First-principles data

PBEsol on HSE06 geometries gives gallium-site iron next to gallium-site zinc (FeGa–ZnGa) in monoclinic gallia (charge +1, spin 3/2, on the Ga site with 4 O at a mean 1.84 Å and the Ga site with 6 O at a mean 2.00 Å, about C1 symmetry, nucleus: O with 1 Fe at 1.81 Å and 2 Ga at 1.93 to 2.07 Å, 1.81 Å from the atom with the most spin) (remark: the ground state is unsure) an a_iso(¹⁷O) of -4.66 MHz, a ¹⁷O dipolar hyperfine coupling T (A∥ = a_iso + 2T) of 6.10 MHz, a ¹⁷O nuclear quadrupole coupling e²Qq/h of -4.82 MHz and a Voronoi spin population of the atom of 0.160 electrons. DD-PBE0 on HSE06 geometries gives zirconium-site silicon next to zirconium-site titanium (SiZr–TiZr) in monoclinic zirconium oxide (#14) (charge -1, spin 1/2, about C1 symmetry, nucleus: O with 1 Ti at 2.01 Å and 2 Zr at 2.08 to 2.12 Å, 2.01 Å from the atom with the most spin) an a_iso(¹⁷O) of 4.22 MHz, a ¹⁷O dipolar hyperfine coupling T (A∥ = a_iso + 2T) of -2.17 MHz, a ¹⁷O nuclear quadrupole coupling e²Qq/h of -1.14 MHz and a Voronoi spin population of the atom of 0.011 electrons.